When LaRhNiSnSb in Cmme is calculated with MS1, the density of states within about 0.4 eV of the Fermi level is 0.550 states/eV per atom. When a 2D form of Mo₂VS₃Se₃ in Cm, monoclinic (number of layers: 2) is calculated with r2SCAN+D3(BJ), the mean distance to the nearest neighbour is 2.414 Å, the height between the outermost atoms is 9.596 Å and the mean spacing of the layers is 6.232 Å.